Computed values

When Zr adatom on free-standing 1H-MoSe2 monolayer with a MoSe_6 vacancy, one Mo removed with all six nearest Se (adsorption minimum, periodically repeated 74-atom sheet) is calculated with r2SCAN+rVV10, the HOMO energy referenced to vacuum at the atom-bearing face is -5.53 eV and the absolute LUMO level on the vacuum scale, atom side is -5.22 eV.
When single Hf atom on free-standing ML 1T-HfSe2 with a top-bottom Se vacancy pair at the shortest possible separation (adsorption minimum, periodically repeated 46-atom sheet) is calculated with r2SCAN+rVV10 (remark: the spin state depends on the k-mesh), the HOMO energy referenced to vacuum at the atom-bearing face is -4.63 eV and the absolute LUMO level on the vacuum scale, atom side is -4.48 eV.
When one Cs atom on defect-free freestanding single-layer 1T-PtS2 (adsorption minimum, periodically repeated 48-atom sheet) is calculated with r2SCAN+rVV10 (remark: the spin state depends on the k-mesh), the HOMO energy referenced to vacuum at the atom-bearing face is -3.24 eV and the absolute LUMO level on the vacuum scale, atom side is -2.98 eV.
When one In atom on free-standing monolayer 1H-MoS2 with one S vacancy in the upper face, at 6% biaxial tension (where it lands from above, in a periodic sheet of 80 atoms) is calculated with r2SCAN+rVV10, the HOMO energy referenced to vacuum at the atom-bearing face is -5.60 eV and the absolute LUMO level on the vacuum scale, atom side is -5.08 eV.
We ran r2SCAN+rVV10 on one Zr atom on free-standing monolayer 1T-SnS2 with two S vacancies, one in each face and as close as they can be (where it lands, in a periodic sheet of 46 atoms) and found that its HOMO energy referenced to vacuum at the atom-bearing face is -6.02 eV and its absolute LUMO level on the vacuum scale, atom side is -4.80 eV.
We ran r2SCAN+rVV10 on one V atom on free-standing single-layer 1H-MoS2 with a lone substitutional Nb on one Mo position (adsorption minimum, periodically repeated 81-atom sheet) and found that its HOMO energy referenced to vacuum at the atom-bearing face is -4.43 eV and its absolute LUMO level on the vacuum scale, atom side is -3.99 eV.
We ran r2SCAN+rVV10 on free-standing defect-free H-phase WSe2 monolayer with one Na adatom, at 4% biaxial tensile strain (adsorption minimum, periodically repeated 81-atom sheet) (remark: the spin state depends on the k-mesh) and found that its HOMO energy referenced to vacuum at the atom-bearing face is -3.72 eV and its absolute LUMO level on the vacuum scale, atom side is -3.63 eV.
We ran r2SCAN+rVV10 on single Pb atom on free-standing ML 1T-HfS2 with a top-bottom S vacancy pair at the shortest possible separation (adsorption minimum, periodically repeated 46-atom sheet) (remark: the spin state depends on the k-mesh) and found that its HOMO energy referenced to vacuum at the atom-bearing face is -4.77 eV and its absolute LUMO level on the vacuum scale, atom side is -4.67 eV.
We ran r2SCAN+rVV10 on one Sc atom on free-standing monolayer 1H-MoSe2 with two neighbouring empty Se columns (where it lands, in a periodic sheet of 77 atoms) and found that its HOMO energy referenced to vacuum at the atom-bearing face is -4.75 eV and its absolute LUMO level on the vacuum scale, atom side is -4.46 eV.
We ran HSE06+rVV10 on r2SCAN+rVV10 geometries on single Fe atom on free-standing monolayer 1H-MoSe2 with a V_MoSe3 vacancy complex (one Mo and three neighbouring Se, cut from the upper face) (at its adsorption site for approach from above, sheet supercell of 77 atoms) and found that its HOMO energy referenced to vacuum at the atom-bearing face is -5.34 eV and its absolute LUMO level on the vacuum scale, atom side is -4.52 eV.
When Cd adatom on free-standing 1H-WS2 monolayer with a WS_6 vacancy, one W removed with all six nearest S (adsorption minimum, periodically repeated 74-atom sheet) is calculated with r2SCAN+rVV10, the HOMO energy referenced to vacuum at the atom-bearing face is -5.71 eV and the absolute LUMO level on the vacuum scale, atom side is -5.52 eV.
When individual Re atom on a free-standing 1H-WS2 monolayer in which O occupies one S site of the upper S plane (at its adsorption site for approach from above, sheet supercell of 81 atoms) is calculated with HSE06+rVV10 on r2SCAN+rVV10 geometries, the HOMO energy referenced to vacuum at the atom-bearing face is -5.06 eV and the absolute LUMO level on the vacuum scale, atom side is -3.99 eV.
We ran r2SCAN+rVV10 on Cs adatom on a free-standing InSe monolayer containing a single top-layer Se vacancy (at its adsorption site for approach from above, sheet supercell of 63 atoms) and found that its HOMO energy referenced to vacuum at the atom-bearing face is -3.91 eV and its absolute LUMO level on the vacuum scale, atom side is -3.42 eV.
When one Nb atom on free-standing monolayer 1H-MoSe2 with a vacancy of one Mo and all its six Se neighbours (where it lands, in a periodic sheet of 74 atoms) is calculated with r2SCAN+rVV10, the HOMO energy referenced to vacuum at the atom-bearing face is -5.36 eV and the absolute LUMO level on the vacuum scale, atom side is -5.25 eV.
When isolated Cs atom on substrate-free 1H-WS2 single layer with a same-side S vacancy pair on nearest-neighbour sites of the upper face (at its adsorption site for approach from above, sheet supercell of 79 atoms) is calculated with HSE06+rVV10 on r2SCAN+rVV10 geometries, the HOMO energy referenced to vacuum at the atom-bearing face is -4.30 eV and the absolute LUMO level on the vacuum scale, atom side is -3.54 eV.